DFT-r2SCAN gives Hg6Tl2Te (C2/c) a ΔH_f of -0.09 eV/atom.

DFT-r2SCAN predicts that ScCu6Si2 (P4/mmm) has a ΔH_f of -0.26 eV/atom.